Calculated properties

| formula | space group | system | functional | remark | result |
|---|---|---|---|---|---|
| Hg2ZnSTe2 | Cm | neutral Hg vacancy (site 1 of 4), 36-atom cell | HSE06 | - | calculated widest gap near the Fermi level 0.227 eV; calculated gap between filled and empty levels 0.000 eV |
| potassium lanthanum indium chloride KLaIn2Cl6 | R3 | neutral V_{Cl} center (site 2 of 2), supercell size: 30 atoms, reference: pure elements | r²SCAN+rVV10 | doubtful: it includes the strain energy of another functional's geometry | formation energy 4.10 eV |
| fergusonite LuNbO4 | C2/c | Gd substituting for Lu, 1 in 4 | r2SCAN | - | substitution energy 0.17 eV |
| Sc3RuCoAl2Ga2 | Pm | - | MACE-MPA-0 (machine-learned potential) | - | shear modulus (Hill average) 56.68 GPa; Young's modulus (Hill average) 144.3 GPa; highest zone-centre vibration of the computed cell 308.6 cm⁻¹; energy of mixing from Sc3RuCoGa4 and Sc3RuCoAl4 in the P-6 structure -22.18 meV/atom; Poisson's ratio (Hill average) 0.273; longitudinal speed of sound in a polycrystal 5.777 km/s |